We ran r2SCAN meta-GGA on an isolated Nb solute atom in Y3Ag2Al7 in No. 166 (remark: it replaces Y; with a chemical potential of -1.92 eV for the replaced atom) and found that its impurity solution energy relative to its pure element is -0.71 eV.

We ran HSE06 hybrid DFT on the LiNbO3-type zinc tin trioxide (0001) surface (terminated by half a plane of Sn, with 3 O beneath, from the bulk band edges) and found that its VBM depth below vacuum is 8.5 eV.

When the vanadium(II) oxide (010) surface in No. 59 (VO-terminated, with VO beneath) is calculated with r2SCAN+U, the offset of the empty surface band minimum below the bulk CBM is 1.48 eV and the azimuthally averaged tensile surface stress is 2.4 N/m.

When a vacancy on the O sublattice (VO) in sodium metaphosphate in No. 2 (Wyckoff position 2i (0.13, 0.73, 0.51)) is calculated with r2SCAN with HSE06 band edges (remark: further charges may be stable), the transition level (2+/0) above Ev is 2.62 eV and the transition level (2+/0) below Ec is 4.58 eV.

When the barium copper sulfide fluoride (102) surface in No. 129 (CuF-terminated, with Ba beneath, from the bulk band edges) is calculated with r2SCAN meta-GGA, the electron affinity χ is 1.4 eV.

When Mg3CdTe4 in No. 215 is calculated with r2SCAN+rVV10, the formation energy is -0.9 eV atom⁻¹.

We ran r2SCAN+U+rVV10 on Mn3FeO8 in No. 166 and found that its nearest-neighbour bond length d(Fe–O) is 1.89 Å and its nearest-neighbour bond length d(Mn–O) is 1.90 Å.

When a neutral vacancy on the Te sublattice (VTe) in beta-tellurium(VI) oxide (in the tellurium-rich limit) is calculated with r2SCAN meta-GGA, the defect formation energy is 10.5 eV.

When the Be–vacancy complex (BeIn–VIn) in indium(III) phosphide is calculated with HSE06 hybrid DFT (remark: Be_In–v_In(0) can rearrange into a lower defect; the host may rearrange around Be_In–v_In(0); Be_In–v_In can rearrange into a lower defect), the defect magnetic moment μ in the q = 0 state is 0 μB.

We ran r2SCAN+rVV10 with HSE06 band edges on a Li interstitial defect (Li_{i}) in Cs2Ni3S4 in No. 194 (Δμ at the growth limit of lowest defect ΔHf) (remark: further charges may be stable) and found that its midgap formation energy is 1.37 eV.

When a neutral vacancy on the C sublattice (VC) in C14H20Br3IN2 in No. 15 (at (0.19, 0.31, 0.07), Wyckoff 8f, μ_C at the C-rich limit) is calculated with r2SCAN+rVV10, the Δμ_tot is 0.0 μB.

When In on Sr's site in SrIn2O4 in Pnma is calculated with DD-RSH-CAM (remark: further charges may be stable), the luminescence band width at 300 K for capture of a hole by the defect with charge 0 is 0.62 eV.